DFT results

HSE06 predicts that Sc incorporated on the Si sublattice in α-quartz SiO2 (in its lowest form at each charge) (remark: not checked against measurements) has a relaxation volume in charge state 0 of 23.1 Å³.

HSE06 gives W incorporated on the Hf sublattice in baddeleyite-type HfO2 (charge -1, spin 3/2, about C1 symmetry, nucleus: O with 3 Hf at 2.07 to 2.13 Å and 1 W at 2.72 Å, 2.72 Å from the atom with the most spin) a l = 1 component of the spin population in the atom's PAW sphere of 0.025 electrons.

r2SCAN gives a Zn atom (bonded to 4 O at 1.88 to 2.03 Å) in low-density a-InGaZnO4 (ρ = 4.75 g/cm³) (defect-free, quenched sample 6) (remark: such values missed their lab check; a learned potential made the glass; the sign means little, as η is near 1) a C_Q (e²qQ/h) of ⁶⁷Zn of -17.1 MHz and an asymmetry parameter η of the electric field gradient tensor of 0.94.

r2SCAN ΔSCF on r2SCAN+rVV10 geometries predicts that an O atom (in CH4O2S, which has no bond to the surface; bonded to S) of reacted MeSO3H (split into CH4O2S (with no bond to the surface) and O (on Si)) on Si(100)-(2×1) slab with one OH at the same end of every dimer in a row and one H at the opposite end (coverage 0.85 per nm²) (remark: its lab check passed, but had no case like this; other products may be lower) has an O 1s core ionization energy (relative to the vacuum level of the surface with no adsorbate, calibrated using one experimental peak) of 535.38 eV.

ωB97M-V//ωB97X-D3(BJ) gives WF⁻ formation by electron attachment to gas-phase WF2 with loss of a neutral fluorine atom (remark: not checked against measurements; a ground state's spin is unsure) a thermodynamic energy threshold E_thr at 0 K of 5.25 eV.

scalar-relativistic PBE0 predicts that an isolated pair of neutral Rh and W atoms (lowest electronic state found, head-on collision, by centre-of-mass energy) (remark: not checked against measurements; lacks spin-orbit coupling, which matters here) has a distance of closest approach at 1 eV of 1.717 Å, a distance of closest approach at 3 eV of 1.662 Å, a distance of closest approach at 10 eV of 1.542 Å, a distance of closest approach at 30 eV of 1.378 Å and a distance of closest approach at 100 eV of 1.159 Å.

B2GP-PLYP-D3(BJ)//ωB97X-D3(BJ) gives the dissociation of gaseous TaCl2(OH) into TaCl2 and OH (remark: not checked against measurements; a ground state's spin is unsure) a bond dissociation energy at 0 K of 5.47 eV.

HSE06 ΔSCF on r2SCAN+rVV10 geometries predicts that a Cl atom (bonded to Al; one of 3 alike) of intact adsorbed AlCl3 on amorphous Si3N4 with NH2 and NH surface densities of 4.3 and 4.3 nm⁻², respectively (coverage 0.86 per nm²) (remark: its lab check passed, but had no case like this; one small patch, and a learned potential made the glass; the surface is metastable, as it has a lower form) has a Cl 2p3/2 core ionization energy (relative to the vacuum level of the surface with no adsorbate, calibrated using one experimental peak) of 202.98 eV.

rev-vdW-DF2 gives a vacancy of Mo beside O on S's site in free-standing monolayer 2H-MoS2 (remark: not checked against measurements) a pairing energy for neutral pair from neutral constituents (> 0 is attractive) of 0.28 eV.

transition-state theory on r2SCAN+rVV10 predicts that the reaction C6H11O* + H2O → C6H12O + OH* at a full inhibitor layer of 3-hexyne (bound by hexyne + H* → C6H11*; 2.8 per nm²) on native copper oxide modeled as Cu2O(100) with 5.6 bridging OH nm⁻² (1.43 nm² cell, gas at 10 Pa) (remark: this method missed its lab check on layers' densities and losses; the reference surface relaxed to a lower form) has a decadic logarithm of the reverse reaction rate constant, k in s⁻¹, at 250 °C of 11.4 and a log10 of the reactive sticking probability at 250 °C of -7.3.

r2SCAN+rVV10 gives a free-standing Hf0.5Zr0.5O2 slab (parent phase: polar orthorhombic Pca21, orientation: (111), cation layers: 5) (polar axis c, Hf and Zr in alternate planes, bare) (remark: not checked against measurements) a cation interlayer distance d_1,2, counted from the positive polar face of 2.950 Å, a cation interlayer distance d_2,3, counted from the positive polar face of 2.963 Å, a cation interlayer distance d_3,4, counted from the positive polar face of 2.960 Å and a cation interlayer distance d_4,5, counted from the positive polar face of 2.950 Å.

PBEsol gives a random distribution of interstitial nitrogen in Al3Sc in Pm-3m (5.8 per 100 lattice sites) a typical spacing from one nitrogen atom to the closest other nitrogen atom of 3.59 Å, a typical nearest-neighbor distance from N to Sc of 2.16 Å, a typical nearest-neighbor distance from N to Al of 2.01 Å, a typical spacing from one scandium atom to the closest other scandium atom of 4.00 Å, a typical nearest-neighbor distance from Sc to Al of 2.85 Å and a typical spacing from one aluminum atom to the closest other aluminum atom of 2.86 Å.